compound  symmetry  method  average QTAIM charge of Cu [e]  average QTAIM charge of Zn [e]  average QTAIM charge of Se [e]  average QTAIM charge of O [e]
CuZnSe2O6  P21/c  r2SCAN+U  1.28  1.40  2.09  -1.14